DFT results

## tetragonal Mg$_2$SnSiN$_4$ (I$\bar{4}$), (100) biaxial strain, ε = -3%
DFT-PBEsol results
effective mass of electrons: 0.27 m_0